{"formula": "ordered Mg0.5Zn0.5O", "sg": "R-3m", "xc": "rigid-ion Morse (force field)", "bulk modulus [GPa]": 179}
{"formula": "TlAlPAs", "sg": "P3m1", "case": "at the lattice parameters of InAlPAs", "xc": "r²SCAN", "bulk modulus [GPa]": 75}
{"formula": "SnPbSi", "sg": "Cm", "xc": "PET-MAD-S 1.6 (machine-learned potential)", "bulk modulus [GPa]": 46}
{"formula": "silver chromium disulfide", "sg": "R3m", "xc": "PET-OMat-S (machine-learned potential)", "bulk modulus [GPa]": 74}
{"formula": "PtPd2CoSi4", "sg": "Pm", "xc": "SevenNet-l3i5 (machine-learned potential)", "bulk modulus [GPa]": 166}
{"formula": "ordered ZrSe0.25Te1.75", "sg": "P3m1", "xc": "rVV10", "bulk modulus [GPa]": 33}
{"formula": "Ga2Al3NAs4", "sg": "I-4m2", "xc": "PET-OMat-S (machine-learned potential)", "bulk modulus [GPa]": 76}
{"formula": "Mg2Pb", "sg": "Fm-3m", "measured": "bulk modulus 38.6 GPa", "xc": "MACE-MPA-0 (machine-learned potential)", "bulk modulus [GPa]": 33}
{"formula": "BaSnO2", "sg": "P4mm", "xc": "r²SCAN+rVV10", "bulk modulus [GPa]": 62}
{"formula": "zincblende tin carbide", "xc": "r²SCAN", "bulk modulus [GPa]": 136}
{"formula": "InGaAlN3", "sg": "P3m1", "xc": "PBEsol", "bulk modulus [GPa]": 169}
{"formula": "BeZn2S2Se", "sg": "P3m1", "xc": "PBE", "bulk modulus [GPa]": 70}
{"formula": "AgCuS", "sg": "Cmcm", "xc": "MACE-MPA-0+D3(BJ) (machine-learned potential)", "bulk modulus [GPa]": 39}
{"formula": "ordered Sc0.8Al0.2N", "sg": "C2/m", "xc": "PET-OMat-S (machine-learned potential)", "bulk modulus [GPa]": 199}
{"formula": "BiIn2GaO6", "sg": "R3", "xc": "r²SCAN", "bulk modulus [GPa]": 169}
{"formula": "CaFeO2", "sg": "P4/mmm", "case": "at the lattice parameters of CaCuO2", "xc": "WC", "bulk modulus [GPa]": 116}
{"formula": "AuCu2In3", "sg": "P-3m1", "xc": "PET-OMat-S (machine-learned potential)", "bulk modulus [GPa]": 65}
{"formula": "Fe3NiB4", "sg": "Imm2", "xc": "MACE-MPA-0 (machine-learned potential)", "bulk modulus [GPa]": 241}
{"formula": "PdNi3Ge2Si2", "sg": "Pm", "xc": "SevenNet-l3i5 (machine-learned potential)", "bulk modulus [GPa]": 144}
{"formula": "Ge5Si7", "sg": "Cm", "xc": "GFN1-xTB (tight binding)", "bulk modulus [GPa]": 79}
{"formula": "Cs2CuAsF6", "sg": "P4/mmm", "xc": "PBEsol", "bulk modulus [GPa]": 38}
{"formula": "VCrN2", "sg": "P4/mmm", "xc": "SevenNet-l3i5 (machine-learned potential)", "bulk modulus [GPa]": 281}
{"formula": "zinc silicon nitride", "sg": "P3m1", "xc": "PBEsol", "bulk modulus [GPa]": 184}
{"formula": "sodium yttrium fluoride", "sg": "R-3m", "xc": "SevenNet-0 (machine-learned potential)", "bulk modulus [GPa]": 50}